Computed values

| compound | symmetry | functional | result |
|---|---|---|---|
| HfPdIn | P-62m | r2SCAN | states at the Fermi level per eV per atom of its element (Hf 5d) 0.71; states at the Fermi level per eV per atom of its element (Pd 4d) 0.17; states at the Fermi level per eV per atom of its element (In 5s) 0.020; states at the Fermi level per eV per atom of its element (In 5p) 0.13 |
| Sr$_2$PdZn$_7$ | P-4m2 | r2SCAN | states at the Fermi level per eV per atom of its element (Sr 4d) 0.83; states at the Fermi level per eV per atom of its element (Pd 4d) 0.17; states at the Fermi level per eV per atom of its element (Zn 3d) 0.007 |